DFT results

According to PBE0-D3(BJ)//ωB97X-D3(BJ), the gas-phase dissociative ionization e⁻ + n-Si4H10 → SiH3SiHSiH2SiH3⁺ + H + 2 e⁻ (parent molecule: tetrasilane) (remark: not checked against measurements) has a thermochemical threshold E_th(0 K) of 10.15 eV.

At the r2SCAN+rVV10 level, the reaction O-H* + APTES → O-Si(OEt)2(C3H8N)* + EtOH (APTES = (3-aminopropyl)triethoxysilane) on amorphous Al2O3 with 7.2 OH per 100 Å² of surface (A = 1.11 nm² per cell) (remark: one patch of a glass that a learned potential made; the slab has a lower form) shows an interatomic distance across the newly formed Si–O bond in the relaxed product of 1.60 angstrom.

At the r2SCAN+rVV10 level, one H2O molecule in amorphous Si36O75H6 cell representing SiO2 with one OH per six silicon atoms (remark: not checked against measurements; the glass is a bond-switching model) shows a solution energy at the most stable site (relative to the free gas, negative if bound, median of 5 cells) of -0.79 eV and an E_sol + ΔZPE (lowest-energy site, free-gas reference, negative if bound, median of 5 cells) of -0.67 eV.

According to TASK on r2SCAN+rVV10 geometries, a polar orthorhombic Hf0.5Zr0.5O2(001) thin film (space group Pca2_1) with tungsten (001) top and bottom electrodes shorted together (8-cation-layer monodomain ordered-alloy film, abrupt interfaces, body-centered cubic tungsten strained to match, cubic fluorite as the polarization reference) (remark: the same calculation in HSE06 missed its lab check; the electrode is strained by up to 5.2%) has an n-type SBH (polarization away from the interface) of 1.72 eV, a conduction-band offset from the electrode Fermi level (P toward the interface) of 1.96 eV, a Schottky barrier for holes Φ_Bp (P away from the contact) of 3.62 eV and a Schottky barrier for holes Φ_Bp (P toward the contact) of 3.38 eV.

According to harmonic transition-state theory on RPBE//rev-vdW-DF2, decomposition of adsorbed CH2C(CH)O to adsorbed CH2CO and adsorbed CH on the Ir(111) surface has a log10(k_1/s⁻¹), forward step, T = 200 °C of 8.0, a log10(k_1/s⁻¹), forward step, T = 300 °C of 8.9, a log10(k_1/s⁻¹), forward step, T = 400 °C of 9.5 and a log10 k_b (s⁻¹ per site, unit coverages) at 300 °C of 4.6.

According to rev-vdW-DF2, the loss of one H atom from adsorbed SiHCH2CHCH2 to the Ni/Si-terminated NiSi(111) surface, leaving SiCH2CHCH2* and H* (remark: not checked against measurements; the surface itself rearranges; a pose that displaces a surface atom is lower) has an energy of reaction with all species adsorbed separately of -0.23 eV.

At the r2SCAN+rVV10 level, the reaction O-H* + HfCl4 → O-HfCl3* + HCl at a full inhibitor layer of butylphosphonic acid (bound by BuPO3H2 + OH* → PC4H10O3* + H2O; 4.7 per nm²), less one molecule per cell, on amorphous Ta2O5 with 4.7 OH per nm² (1.27 nm² cell) (remark: an unconfirmed saddle; one patch of a glass that a learned potential made; the reference layer relaxed to a lower form; the slab has a lower form) shows a d_TS(H–Cl), reacting atoms of 1.36 angstrom, a d_TS(Hf–O), reacting atoms of 2.11 angstrom, a d_TS(O–H), reacting atoms of 1.56 angstrom and a d_TS(Hf–Cl), reacting atoms of 2.76 angstrom.

According to transition-state theory on ωB97M-V//r2SCAN+rVV10 with a CCSD(T) cluster correction, the etch step (*O)2SiF2 + Cl(g) → (*O)SiClF2 + *O• (Cl• breaking the Si-O back bond, from the Si side; once the site has reacted with 1 HF) on amorphous SiO2 film surface carrying 4.1 fluorine atoms per nm² (reactant-state bonds at one Si centre: r(Si–F) = 1.56/1.57 Å, r(Si–O) = 1.60/1.60 Å, cell area = 1.45 nm²) (remark: this method missed its lab check on barriers; one patch of a glass that a learned potential made; one site of one small amorphous model; semilocal DFT tends to lower or remove radicals' barriers; the surface is metastable, as it has a lower form; without the halogen atom's spin-orbit coupling) has a log10 of the reaction rate per free site (s⁻¹) from the gas at 1 Torr and 25 °C of -21.8, a log10 of the reaction rate per free site (s⁻¹) from the gas at 1 Torr and 250 °C of -10.8 and a log10 of the reaction rate per free site (s⁻¹) from the gas at 1 Torr and 600 °C of -5.0.

At the DD-r2SCAN level, the point defect Ni_i in wurtzite GaN (ground-state configuration in each charge state) (remark: not checked against measurements) shows a minimum principal component of the elastic dipole tensor, charge state +2, Fermi level at the valence band maximum (positive for expansion) of 5.7 eV, a middle of the three eigenvalues of the elastic dipole P, charge state q = +2, Fermi level pinned at the VBM, P > 0 for expansion of 16.2 eV and a highest principal component of the elastic dipole tensor, P_max (charge state +2, Fermi level at the valence band maximum, positive for expansion of the host) of 16.2 eV.

According to r2SCAN on HSE06 geometries, the point defect Rh_Si in diamond cubic Si (charge 0, spin 1/2, about C3v symmetry, nucleus: Si with 4 Si at 2.34 to 2.35 Å, 2.34 Å from the atom with the most spin, mean of 3 alike) (remark: sensitive to the k-mesh; the isotropic part lacks core polarization) has a ²⁹Si a_iso of 3.35 MHz and an anisotropic part b of the silicon-29 hyperfine interaction (where A∥ = a + 2b) of 0.59 MHz.

According to LDA, rutile TiO2 ((110) film strained 50% of the way to the lattice of RuO2, space group Cmm2, the ideal rutile cell's axes a ≤ b) (remark: not checked against measurements; functionals disagree on how polar it is; undoped rutile TiO2 comes out much too soft) has a mean Ti polar displacement ⟨u_a⟩ of 0.000 angstrom, a mean Ti polar displacement along the b axis of 0.000 angstrom and an average polar displacement of Ti along c of 0.033 angstrom.

According to PBEsol on r2SCAN+rVV10 geometries, a freestanding HfO2 membrane with (001) faces and 4 cation layers, derived from the polar oIII polymorph (Pca2_1) (c-axis polarization, per 26 Å² cell: 1 extra OH⁻ on the positive side, 1 extra H⁺ on the negative side) (remark: not checked against measurements) has a γ_surf (mean of both faces, relative to the crystal and free H2O at 0 K) of 1.3 J/m2, an E − E_ref (ref.: bulk monoclinic P21/c with isolated H2O at 0 K) of 571.8 meV per cation and an E(parent bulk) − E(monoclinic P21/c bulk) of 60.0 meV per cation.

At the rev-vdW-DF2 level, an ordered monolayer of the thiol C12H26S (R-SH → RS* + ½ H2, R = dodecyl) on clean Pt(111) (remark: this kind of calculation missed its lab check) shows a SAM packing density with the lowest energy per adsorbate (3.75 vs 4.28 vs 5) of 3.75 molecules/nm².

According to PBE0-D3(BJ)/SMD//B3LYP-D4, Si–Si scission by HF2⁻(aq) at SiF-Si in the Si(100) cluster model (dimer backbond, H-terminated Si9 cage) (3 additional explicit waters, etchant concentration 1 mol/L, associative mechanism, alternative to the lowest-energy path located) (remark: this method missed its lab check; rough, as a constrained structure stands in for a saddle) has a ΔG‡ at 25 °C (maximum rise in G from the reactants or any prior minimum) of 82.3 kJ mol⁻¹.

According to PBE0-D3(BJ)//ωB97X-D3(BJ), an intermediate of the gas-phase ligand exchange Rh(MeCp)(chd) + AlH3 → RhH(chd) + AlH2(MeCp) (singlet, with both the old and the new bonds; chd: 1,3-cyclohexadiene) (remark: not checked against measurements) has a ΔH(298 K) relative to separated reactants of -87.1 kJ mol⁻¹.

According to B2GP-PLYP-D3(BJ)//ωB97X-D3(BJ), gaseous TiCl2(OtBu)⁻ (triplet, anion of: (tert-butoxo)dichlorotitanium) (remark: the singlet is spin-contaminated, so the true gap may differ much) has a S–T gap E_singlet − E_triplet (without ZPVE) of 0.26 eV.

According to RPBE on rescaled r2SCAN geometries, cleavage through a sheet of Mg on Al sites in the (111) plane of Al in Fm-3m (3.63 Mg per nm² or 1 per 4 primitive cells of the plane, neutral cell, cut between atomic planes 2.30 Å apart) (remark: the same calculation in r2SCAN missed its lab check) has an E_seg per Mg atom (bulk → relaxed cleavage surface, negative values weaken cohesion) of -0.28 eV and a change in relaxed work of separation ΔW_sep/W_sep,0 relative to the pure crystal of -10.5 %.

At the r2SCAN+rVV10 level, Mg-substituted ZnO in the rocksalt structure (Mg cation-site fraction 4.17%) (zero stress, one Zn46Mg2O48 special quasirandom structure (SQS)) shows a unit-cell volume per cation site of 19.21 Å3.

According to ωB97M-V/SMD//B3LYP-D4, the second intermediate in the aqueous cleavage of the Si-O bond of Si(NHSiH3)2(OH)-OSiH3 (a cluster model of silicon oxynitride) by H3PO4 (3 further explicit waters, etchant at 1 mol/L, associative path; at this point: adduct) has a Wiberg bond order (WBO) of the silicon–oxygen bond to the leaving group of 0.69, a q_IAO(central Si) of 1.83 e and an IAO partial charge of the leaving oxygen atom of -1.01 e.

At the r²SCAN level, a Zn atom (neighbours O at 1.91, 1.95, 2.00 and 2.05 Å; nearest metal Zn at 3.00 Å) in a-In–Ga–Zn–O with cation ratio In:Ga:Zn = 1:1:2 (sample 5, generated by quenching, no defect introduced) (remark: not checked against measurements; a learned potential made the glass) shows an initial-state chemical shift of the Zn 1s binding energy from its mean in the defect-free film of -0.16 eV.

At the CCSD(T)//ωB97X-D3(BJ) level, free-electron attachment to vapor-phase CH2FCH2F releasing one hydrogen atom and leaving CH2FCHF⁻ as a loosely bound adduct of its fragments (parent molecule: 1,2-difluoroethane) (remark: not checked against measurements) shows a thermochemical threshold E_th(0 K) of 2.03 eV.

According to HSE06, N_O–Va_O in B1 MgO (ground-state configuration in each charge state) (remark: the supercell may bias an open shell's anisotropy; not checked against measurements) has a minimum dE_f/dε over defect orientations for biaxial tensile strain in the (001) plane, charge state 0 of -86 meV/%, a maximum dE_f/dε over defect orientations for biaxial tensile strain in the (001) plane, charge state 0 of -67 meV/%, a strain derivative of the defect formation energy for uniaxial stress along [110] (tensile strain positive), charge state 0, minimum over defect orientations of -41 meV/% and a highest slope of formation energy vs. tensile strain among defect orientations, uniaxial stress along [110], charge 0 of -25 meV/%.

According to rev-vdW-DF2, an ordered monolayer of the thiol C11H24S (R-SH → RS* + ½ H2, R = undecyl) on bare Ru(0001) (4.54 molecules per nm², 2 per cell) (remark: this kind of calculation missed its lab check) has an adlayer thickness from the outermost atom of the uncoated surface to that of the adsorbates, disregarding hydrogen of 13.2 angstrom.

At the a collision-limit estimate on ωB97M-V//PBE0-D3(BJ) with Lindemann falloff level, the gas-phase reaction MoO2(acac)2 → MoO(acac)2 + O (acac: acetylacetonate) (remark: not checked against measurements; unsure, as CCSD(T) disagrees; a ground state's spin is unsure; the products need a change of spin) shows a log₁₀ k_ub (s⁻¹), upper bound at T = 300 °C and p(N2) = 100 Pa of -26.8.

At the transition-state theory on rev-vdW-DF2//r2SCAN+rVV10 (no better than guessing on published processes) level, the initial uptake of SiH4 with no inhibitor on Si(100)-(2×1):H with one H per dimer atom versus amorphous SiO2 with 4.1 OH nm⁻² (P_prec = 10 Pa) (remark: this method missed its lab check on sticking probabilities; first steps on ideal surfaces, not a film's selectivity; one patch of a glass that a learned potential made; the slab has a lower form; this approach missed its lab check on selectivity) shows a decadic logarithm of the rate of uptake on H-terminated Si normalised to that on SiO2 (400 °C) of -5.8, a decadic logarithm of the rate of uptake on H-terminated Si normalised to that on SiO2 (500 °C) of -4.8 and a decadic logarithm of the rate of uptake on H-terminated Si normalised to that on SiO2 (600 °C) of -4.5.

At the PBE0-D3(BJ)//ωB97X-D3(BJ) level, gaseous WCl5(SH) (name: pentachloro(sulfanyl)tungsten) (remark: not checked against measurements) shows an ionization energy without geometry relaxation of 9.85 eV, an IE_ad of 9.03 eV, an E(neutral) − E(anion) with both at the neutral equilibrium geometry of 3.67 eV, an AEA of 3.97 eV and a vertical detachment energy of the anion of 4.15 eV.

At the ωB97M-V/C-PCM//B3LYP-D4 with no outer waters level, the aqueous equilibrium [Co(H2O)6]³⁺ + C2H4O7P2⁴⁻ ⇌ [Co(C2H4O7P2)(H2O)3]⁻ + 3 H2O (ligand, in any protonation state: 1-hydroxyethane-1,1-diphosphonate) (remark: the same calculation in ωB97M-V/SMD missed its lab check; a ligand is largely a radical, so the oxidation state is only formal) shows a log stability constant (log₁₀ K) at 25 °C of 92.8.

According to rev-vdW-DF2, TiF4(ads) on TiN(100) with N/Ti termination (remark: this method missed its lab check) has an adsorption energy E_ads (negative = bound) of -3.03 eV and a formation energy with Ti(s), HF(g) and H2(g) as reference states of -8.73 eV.

According to r2SCAN+rVV10, HfI4 adsorbed on hydroxylated monoclinic ZrO2(-111) with 4.5 bridging OH nm⁻² (A = 1.33 nm² per cell) (remark: includes a rearrangement of the surface) has a shortest distance from the molecule's Hf to the surface's O of 2.06 angstrom, a shortest distance from the molecule's I to the surface's Zr of 3.34 angstrom, a maximum relative elongation of the molecule's Hf–I bonds on adsorption of 10 % and a net charge of the adsorbed molecule by Bader charge analysis of -0.06 e.

At the r²SCAN level, Si-site Cl at the coincidence heterointerface of CoSi2(111) (Si termination) with Si3N4(0001) (β phase) (solute replacing the most compressed Si atom, one per 0.49 nm², 4:1 surface-cell coincidence, 0° rotation, strain on Si3N4 -1.2% and -1.2%) (remark: not checked against measurements; an idealized interface, with no sites tried inside the Si3N4) shows a ΔE_seg from a substitutional site in bulk CoSi2 (negative = attractive) of 0.27 eV.

At the r2SCAN with HSE06 band edges level, interstitial N in C in Fd-3m (in the growth that favours it most, with chemical potentials relative to the elements of -1.03 eV for N) (remark: a lower state may be missing; not checked against measurements) shows an energy of formation for net charge +1 with the electron chemical potential at the VBM of 10.17 eV, an energy of formation for net charge 0 with the electron chemical potential at the VBM of 10.93 eV, an energy of formation for net charge -1 with the electron chemical potential at the VBM of 14.98 eV and a formation energy for E_F in the middle of the band gap of 10.93 eV.

At the PBE0-D3(BJ)//ωB97X-D3(BJ) level, the gas-phase dissociation ZrBr3 → ZrBr2 + Br (remark: not checked against measurements) shows a ΔE_diss(0 K) of 4.54 eV.